First-principles data

Within HSE06 (relaxed in HSE06), interstitial O in amorphous In-Zn-O with an In/Zn atomic ratio of 1/5 (remark: a learned potential made the glass; not checked against measurements; it may sooner change its charge at most sites; a lower hop is often missed) is found to have a standard deviation over sites of the lowest single-hop barrier (charge -2, the spare oxide ion moves on) of 0.39 eV and a standard deviation over sites of the lowest single-hop barrier (charge 0, the O-O bond passes to another pair of O) of 0.21 eV.